Calculated properties

FePtCu [Imm2], spins up-up-down
functional: GGA-PBEsol
mean nearest-neighbor separation: 2.593 Å

ZnCd4S4Se [P1], -1.5% uniaxial strain along [010]
functional: PET-OMAD-S (machine-learned potential)
cell volume per atom: 24.0 Å³ per atom

Sr2ZrO2Se2 [I4/mmm]
functional: GGA-PBEsol
wavenumber of the lowest-lying optical phonon at the Brillouin zone centre (negative if imaginary): 74.17 1/cm
average ε∞: 6.455
optical absorption threshold at 10 per micron: 2.507 eV
reflectance (589 nm): 24.81 %
real refractive index (589 nm): 2.949
optical constant k at λ = 589 nm: 0.307

Ga2AlAs2Bi [P3m1], on the lattice of Ga2AlAs2Sb
functional: GAM
computed electronic band gap: 0.00 eV

Na3TeF [Pm-3m], +0.5% biaxial strain in the (001) plane
functional: LMBJ
computed electronic band gap: 4.62 eV

SrCaS4 [C2/m]
functional: TASK
hole effective mass mh* harmonically averaged over directions: 0.574 mₑ

La2MgN3 [Immm]
functional: HSE06 hybrid DFT
remark: without LO-TO splitting
highest Γ-point phonon frequency: 701 1/cm

Mn2NiGa3 [P4/mmm]
functional: vdW-DF-cx
magnetization M: 0.73 μB/atom

TaTe2 [R3m], at 6 GPa
functional: HSE06+D3(BJ)
second-order elastic constant C13: 42.42 GPa
second-order elastic constant C33: 188.2 GPa
second-order elastic constant C44: 54.41 GPa
Voigt-Reuss-Hill Poisson ratio ν_VRH: 0.238

Zn2B2SiO7 [P-421m]
functional: SCAN
computed direct gap Eg,dir: 4.281 eV

MnCo2Sn [Fm-3m], +3% uniaxial strain along [110], other dimensions held
functional: GGA-PBEsol
magnetization M: 1.26 μB/atom
experiment: unstrained MnCo2Sn (Fm-3m): saturation moment per atom 1.27 μB

Hf3Ru2Ni [I4/mmm], I4/mmm order with 67% unlike pairs
functional: vdW-DF-C09
remark: doubtful: it includes the strain energy of another functional's geometry
ΔEf: -0.63 eV/atom

BeCu2PbTe4 [I-4]
functional: r2SCAN meta-GGA
crystal density: 6.358 g/cm³
mean nearest-neighbor separation: 2.556 Å
length of lattice vector a: 6.061 Å
cell length c: 12.14 Å
⟨d⟩ from the Pb site to its 4 NNs: 2.914 Å

Sc3InAlN5 [R3m]
functional: GGA-PBEsol
ΔEf: -1.43 eV/atom

In3AlAs4 [Cm], P1 order with 46% unlike pairs
functional: r2SCAN meta-GGA
ΔE relative to the Cm configuration: -5.478 meV/atom

Mg4Zn2S3Te3 [P3m1], at 3 GPa
functional: SOGGA
computed direct gap Eg,dir: 1.435 eV

LaScPd2InGa [Cm]
functional: GGA-PBEsol
ΔE relative to the P2/m configuration: 7.475 meV/atom

Cd2CrAl3O8 [R-3m]
functional: HLE17
maximum spin magnetic moment on a single atom: 3.068 μB

NiPt [P2/m], +3% uniaxial strain along [001], other dimensions held
functional: HISS
computed electronic band gap: 0.00 eV
experiment: unstrained Pt0.5Ni0.5 (alloy, disordered fcc, Fm-3m): band gap 0 eV (a metal, no gap)

Cu2MgSiSSe3 [Cm]
functional: PET-OMat-S (machine-learned potential)
cell volume per atom: 21.5 Å³ per atom

CdAg2C2O6 [P-3]
functional: r2SCAN meta-GGA
effective mass of electrons: 0.53 mₑ

ZrPtS4 [I41md]
functional: r2SCAN meta-GGA
crystal density: 5.523 g/cm³
mean nearest-neighbor separation: 2.403 Å
length of lattice vector a: 8.065 Å
cell length c: 7.665 Å
⟨d⟩ from the Zr site to its 6 NNs: 2.527 Å

Nb15In [Pm-3m]
functional: r2SCAN meta-GGA
cell volume per atom: 18.2 Å³ per atom

Pd3Te8 [R-3]
functional: MACE-MPA-0 (machine-learned potential)
wavenumber of the lowest-lying optical phonon at the Brillouin zone centre (negative if imaginary): 46.47 1/cm

β-MnB, spins parallel
functional: r2SCAN meta-GGA
maximum spin magnetic moment on a single atom: 2.205 μB

RuNiSi [P4/nmm]
functional: HSE06 hybrid DFT
magnetization M: 0.60 μB/atom

VFe4AlSi2 [R3m], R3m order with 50% unlike pairs
functional: GGA-PBEsol
energy relative to the R-3m ordering with 100% unlike pairs: 28.52 meV/atom

Hf5ZrS2 [C2]
functional: r2SCAN meta-GGA
cell volume per atom: 20.8 Å³ per atom

Hf3Nb [Cmcm]
functional: PET-OMat-S (machine-learned potential)
cell volume per atom: 21.4 Å³ per atom

In2Si2S5O [Cm]
functional: SevenNet-l3i5 (machine-learned potential)
wavenumber of the lowest-lying optical phonon at the Brillouin zone centre (negative if imaginary): 44.61 1/cm

Hf2ZnAl [Pmmm]
functional: GAM
isotropic aggregate VS: 2.500 km/s
θD from the mean sound velocity: 313.4 K

CoNiP [P4/nmm], +1.5% biaxial strain in the (100) plane
functional: OFR2
remark: doubtful: the average over energy may be far from the value at the Fermi level itself, and can even change the other way
DOS within ~0.2 eV of EF: 0.206 states/eV per atom